DFT results

| compound | symmetry | case | method | remark | result |
|---|---|---|---|---|---|
| WNbO4 | #65 | - | PBEsol | - | calculated band gap 0.00 eV |
| ordered In0.25Al0.75As | #156 | - | r²SCAN | - | calculated band gap 1.55 eV |
| ZrMnCu2S4 | #42 | - | PBEsol | - | maximum site-projected spin moment 3.900 μB; hole eff. mass (directional harmonic avg.) 1.010 m₀ |
| IrKSe2 | #164 | - | MACE-MPA-0 (machine-learned potential) | without LO-TO splitting | top zone-centre optical mode 200 cm^-1 |
| Nb3Zr4 | #139 | - | PET-OMat-S (machine-learned potential) | - | heat of formation 0.11 eV/atom |
| CaCoSn | P4/nmm | - | LDA | - | density of states within about 0.2 eV of the Fermi energy 0.753 states/eV per atom; spin polarization ratio near the Fermi energy 15.30 %; maximum site-projected spin moment 0.672 μB |
| ordered Ti0.2Zr0.8 | #166 | - | PBEsol | - | ħω_p (directional average) 5.201 eV; ab-plane unscreened plasma frequency 5.404 eV; c-axis Drude plasma frequency 4.770 eV; (ρλ)_avg over directions 6.725 10⁻¹⁶ Ω m²; bulk resistivity × MFP, basal plane 6.173 10⁻¹⁶ Ω m²; ρλ along the c-axis 8.191 10⁻¹⁶ Ω m² |
| FeV2 | #164 | under an applied pressure of 2.5 GPa | SevenNet-l3i5 (machine-learned potential) | - | volume 12.2 Å³ per atom |